Formula & Space group & Case & Method & Remark & Result \\
\hline
Co2 Fe3 Ni5 & No. 156 & - & optB88-vdW & - & density of states within about 0.4 eV of the Fermi level 1.302 states/eV per atom; spin polarisation near the Fermi level -33.46 %; largest spin moment on one atom 2.325 μB \\
Ag1 Ga7 & No. 225 & Ag$_{\mathrm{Ga}}^{0}$ center (next to 2 Ag and 10 Ga), supercell size: 32 atoms & DFT (PBEsol) & doubtful & density of states within about 0.4 eV of the Fermi level 0.359 states/eV per atom \\
LuSc3Ge4 & Cm & - & DFT (r2SCAN) & - & density of states within about 0.4 eV of the Fermi level 0.458 states/eV per atom; shear modulus (Hill average) 62.91 GPa; Young's modulus (Hill average) 154.7 GPa; energy of mixing from ScGe and LuGe in the Cmcm structure 6.988 meV/atom; Poisson's ratio (Hill average) 0.230; longitudinal speed of sound in a polycrystal 5.305 km/s \\
Gd1 La3 O1 & No. 65 & Lu$_{\mathrm{Gd}}$ center, site fraction 1/6 & DFT (PBEsol) & - & density of states within about 0.4 eV of the Fermi level 1.176 states/eV per atom; spin polarisation near the Fermi level -3.61 %; net spin moment of the cell 7.302 μB; largest spin moment on one atom 7.402 μB \\
Au3 Cu2 & No. 166 & Cd$_{\mathrm{Au}}$ center (next to 9 Au and 3 Cu), site fraction 1/21 & DFT (PBEsol) & - & density of states within about 0.4 eV of the Fermi level 0.311 states/eV per atom \\
Nb4 Si3 Ta1 & No. 15 & - & DFT (r2SCAN) & - & density of states within about 0.4 eV of the Fermi level 0.513 states/eV per atom \\
1T-HfTe$_2$ & - & Mg$_{\mathrm{Hf}}$ center, 11.1% Mg-doped & rVV10 & - & density of states within about 0.4 eV of the Fermi level 0.316 states/eV per atom \\
Pt4Ag2Se7S & C2 & far pair & DFT (r2SCAN) & - & density of states within about 0.4 eV of the Fermi level 0.467 states/eV per atom; interaction energy of the pair (negative for attraction) 0.042 eV \\
HgSnSe & Cmme & neutral Se-on-Sn antisite, 24-atom cell & TM & doubtful: the cell's symmetry or starting geometry may have kept it from a lower structure & density of states within about 0.4 eV of the Fermi level 0.266 states/eV per atom \\
Ga7 Hf1 & No. 225 & - & DFT (PBEsol) & - & density of states within about 0.4 eV of the Fermi level 0.462 states/eV per atom \\
W5AlN6 & P3m1 & - & hybrid DFT (HSE06) & - & density of states within about 0.4 eV of the Fermi level 0.454 states/eV per atom \\
As2 Pt1 Rb4 & No. 12 & - & DFT (PBEsol) & - & density of states within about 0.4 eV of the Fermi level 0.679 states/eV per atom \\